Simulation summary

monoclinic HfO2, Lu–vacancy defect pair (Lu_Hf–V_O) by HSE06 => (0/+) donor level above the valence band 3.90 eV, (0/+) donor level below the conduction band 1.78 eV, (-/0) acceptor level above the valence band 4.51 eV, (-/0) acceptor level below the conduction band 1.17 eV, (2-/-) double acceptor level above the valence band 5.59 eV, (2-/-) double acceptor level below the conduction band 0.09 eV